Calculated properties

Calculations on gaseous HfF2(OH)2 (name: difluorodihydroxohafnium) with binary-encounter-Bethe (BEB) theory on Hartree-Fock orbitals with an ωB97M-V threshold (remark: not checked against measurements; Hartree-Fock's electronic state may differ from DFT's) yield a maximum total ionisation cross section by electron impact of 8.63 Å² and an electron energy at which the ionization cross section peaks of 107 eV.
Calculations on gaseous WO2(OiPr)2 (name: diisopropoxodioxotungsten) with binary-encounter-Bethe (BEB) theory on Hartree-Fock orbitals with an ωB97M-V threshold (remark: not checked against measurements; Hartree-Fock's electronic state may differ from DFT's) yield a maximum total ionisation cross section by electron impact of 24.1 Å² and an electron energy at which the ionization cross section peaks of 86 eV.